First-principles data

## zinc-blende InP (F-43m), N on P's site next to P on In's site, charge +1, spin 1/2, about C3v symmetry, nucleus: P with 3 P at 2.26 Å, part of the defect, 3.23 Å from the atom with the most spin
PBEsol on HSE06 geometries results
remark: this charge is never the stable one
spin density integrated over the atom's Voronoi cell: 0.079 electrons

## bare (0001)-oriented cobalt surface, ordered monolayer of the phosphonic acid C18H39O3P (R-PO(OH)2 → RPO3* + H2, R = octadecyl), 3.81 molecules per nm², 1 per cell
r²SCAN+rVV10 on rev-vdW-DF2 geometries results
remark: not checked against measurements
SAM formation energy per molecule vs the unfunctionalized surface and gas-phase precursor (negative if exothermic): -2.39 eV
work function of the unfunctionalized surface: 5.12 eV